MnCuGa (space group P63/mmc) | r2SCAN+rVV10 | modulus of rigidity 70 GPa | E-modulus 176 GPa
KInTe2 (space group I4/mcm) | r2SCAN's bands fitted to HSE06's (with spin-orbit coupling) | band gap used in the calculation (HSE06 with spin-orbit coupling) 1.57 eV
beryllium diphosphide (space group I4₁/amd, tetragonal) | HSE06 | calculated min. direct gap 0.41 eV
ZnGa₄As₄S (space group R3m, rhombohedral) | r²SCAN | calculated min. direct gap 1.04 eV
Li₅Sn₂ (space group R3̄m, rhombohedral) | r2SCAN+rVV10 | calculated energy gap 0.0 eV
gallium antimonide (space group I4/mmm, tetragonal) | r²SCAN | magnetic moment per atom 0.0 μ_B/atom
SrFeSbO₅ (space group Pbam, orthorhombic) | HSE06, on the structure from r2SCAN+U, of the electrons alone, at long wavelengths | real part of the refractive index 1.960 | double refraction 0.188
MgZr₂Cu (space group P4mm, tetragonal) | r²SCAN | cell volume per atom 20 A^3/atom
BaGdFe₄O₇ (space group P2₁, monoclinic) | r2SCAN+U | bulk modulus 113 GPa
K₂Sb₄O₁₁ (space group C2/m, monoclinic), (201̄)-oriented surface | r²SCAN | specific surface energy 0.8 J/m2
copper antimony ditelluride (space group Pnma, orthorhombic), wavelength: 940, thickness: 800, diameter: 10, bias: 2.8, gap: HSE06, bands: hse06 | a photodiode's simulation (drift-diffusion, with HSE06's gap and carriers and r2SCAN+rVV10's spectrum) | photodiode cut-off frequency 16.22 GHz | quantum efficiency at a wavelength of 940 nm 100 % | bandwidth-efficiency product (BEP) 16.22 GHz | saturation current density J_sat 6141.6 A/cm²
rock-salt ScBi (space group Fm-3m) | G0W0 from HSE06 with spin-orbit coupling | signed inversion gap at the G0W0 level (negative when bands are inverted) -0.88 eV | class margin from G₀W₀ quasiparticle energies 0.03 eV
Ca3Ni8Pt (space group R-3m) | r²SCAN | heat of formation -0.3 eV/atom
zinc cyanamide (space group I4̄2d, tetragonal), (110)-oriented surface | r2SCAN+rVV10 | specific surface energy 0.5 J/m2
Mg₂HgZn₂Se₅ (space group Cmc2₁, orthorhombic) | r2SCAN+rVV10 | modulus of rigidity 20 GPa | E-modulus 53 GPa
AgHg₂AlTe₄ (space group I4̄2m, tetragonal), (101)-oriented surface | r2SCAN+rVV10 (remark: perhaps lowered by a distortion) | specific surface energy 0.3 J/m2